DFT results

compound	system	method	remark	result
gaseous TiCl(NMe2)3	-	PBE0-D3(BJ)	-	central-atom-to-ligand Ti-Cl distance 2.274 Å; central-atom-to-ligand Ti-N distance 1.872 Å; q_IAO of the central Ti 1.26 e; q_Bader(Ti), central atom 2.08 e
amorphous indium gallium zinc oxide with an atomic ratio of In:Ga:Zn = 1:3:6	O atom (bonded to 1 In, 2 Ga and 1 Zn at 1.86 to 2.46 Å), non-defective cell, melt-quench realization 4	HSE06 on r²SCAN geometries	such values missed their lab check; a learned potential made the glass	nuclear quadrupole coupling constant C_Q of ¹⁷O 2.73 MHz